undercoordinated Si atom with three Si neighbours near the interface of a HfO$_{2}$/SiO$_{2}$ stack on Si(001), 0.4 Å into the Si from interface 1, the upper (001) face of Si against SiO2, total charge +1, reaction: Si-H → bare Si + H in a nearby bond; HSE (remark: one path at one site in one model; this method missed its lab check); energy of the transition state relative to the neutral passivated site alone and a hole at the valence edge of Si 2.32 eV
Si$_{4}$O$_{5}$N$_{2}$/Si(001) interface, Si dangling bond (backed by three Si, a centre of the Pb family) near the interface, 0.9 Å into the Si from interface 1, total charge +1, reaction: Si-H → bare Si + H in a nearby bond; HISS (remark: one path at one site in one model; the same calculation in HSE06 missed its lab check); energy of the transition state relative to the neutral passivated site alone and a hole at the valence edge of Si 2.07 eV